{"compound": "a-Al₂O₃ with a surface OH coverage of 7.2 per nm²", "system": "ethanethiol adsorbed, in-plane cell area 1.11 nm²", "method": "r2SCAN+rVV10", "remark": "one patch of a glass that a learned potential made; the slab has a lower form", "change in the cell's dipole moment on adsorption (positive if its positive end points outward) [e Å]": 0.35, "zero-point correction to the adsorption energy [eV]": 0.06, "harmonic entropy of adsorption (250 °C, 1 bar) [J/(mol K)]": -168}
{"compound": "bare Mo(110)", "system": "1,3-diisopropylimidazol-2-ylidene adsorbed, 1.12 nm² cell", "method": "r2SCAN+rVV10", "change in the cell's dipole moment on adsorption (positive if its positive end points outward) [e Å]": 0.94, "change in work function on adsorption [eV]": -1.55, "zero-point correction to the adsorption energy [eV]": -0.09, "harmonic entropy of adsorption (250 °C, 1 bar) [J/(mol K)]": -218}
{"compound": "clean TiN(100)", "system": "benzenethiol adsorbed, in-plane cell area 1.16 nm²", "method": "r2SCAN+rVV10", "change in the cell's dipole moment on adsorption (positive if its positive end points outward) [e Å]": 0.16, "change in work function on adsorption [eV]": -0.26, "zero-point correction to the adsorption energy [eV]": 0.02, "harmonic entropy of adsorption (250 °C, 1 bar) [J/(mol K)]": -178}
{"compound": "a-HfO₂ with a surface OH coverage of 6.7 per nm²", "system": "CF3C2H4SH adsorbed, in-plane cell area 1.19 nm²", "method": "r2SCAN+rVV10", "remark": "one patch of a glass that a learned potential made", "change in the cell's dipole moment on adsorption (positive if its positive end points outward) [e Å]": 0.16, "zero-point correction to the adsorption energy [eV]": 0.05, "harmonic entropy of adsorption (250 °C, 1 bar) [J/(mol K)]": -203}
{"compound": "clean Ru(0001) surface", "system": "diethyl sulfide adsorbed, in-plane cell area 1.01 nm²", "method": "r2SCAN+rVV10", "change in the cell's dipole moment on adsorption (positive if its positive end points outward) [e Å]": 0.79, "change in work function on adsorption [eV]": -1.42, "zero-point correction to the adsorption energy [eV]": 0.00, "harmonic entropy of adsorption (250 °C, 1 bar) [J/(mol K)]": -173}
{"compound": "a-Si₃N₄ surface bearing 4.3 NH₂ groups and 4.3 NH groups per nm²", "system": "(1-ethyl-1,4-cyclohexadiene)(ethylbenzene)ruthenium adsorbed, in-plane cell area 1.16 nm²", "method": "r2SCAN+rVV10", "remark": "crowded by its periodic images; one patch of a glass that a learned potential made; the slab has a lower form", "change in the cell's dipole moment on adsorption (positive if its positive end points outward) [e Å]": -0.14, "zero-point correction to the adsorption energy [eV]": 0.02, "harmonic entropy of adsorption (250 °C, 1 bar) [J/(mol K)]": -196}
{"compound": "clean Cu(111) surface", "system": "H2 adsorbed on a full inhibitor layer of 3-hexyne (bound by hexyne → C6H9* + ½ H2; 2.7 per nm²), in-plane cell area 1.48 nm²", "method": "r2SCAN+rVV10", "change in the cell's dipole moment on adsorption (positive if its positive end points outward) [e Å]": 0.00, "change in work function on adsorption [eV]": 0.00, "zero-point correction to the adsorption energy [eV]": 0.07, "harmonic entropy of adsorption (250 °C, 1 bar) [J/(mol K)]": -84}
{"compound": "Si(100)-(2×1), with one H on each dimer atom", "system": "Ge2H6 adsorbed, 1.18 nm² cell", "method": "r2SCAN+rVV10", "change in the cell's dipole moment on adsorption (positive if its positive end points outward) [e Å]": 0.01, "zero-point correction to the adsorption energy [eV]": 0.03, "harmonic entropy of adsorption (250 °C, 1 bar) [J/(mol K)]": -149}
{"compound": "amorphous SiO₂ (4.1 OH per nm²) with Mo(NMe2)4 chemisorbed at a surface O-H site as O-Mo(NMe2)3* after loss of one dimethylamine molecule", "system": "H2 adsorbed, in-plane cell area 1.45 nm²", "method": "r2SCAN+rVV10", "remark": "one patch of a glass that a learned potential made; the adsorbed molecule has a nearly broken bond; the slab has a lower form", "change in the cell's dipole moment on adsorption (positive if its positive end points outward) [e Å]": -0.01, "zero-point correction to the adsorption energy [eV]": 0.19, "harmonic entropy of adsorption (250 °C, 1 bar) [J/(mol K)]": -133}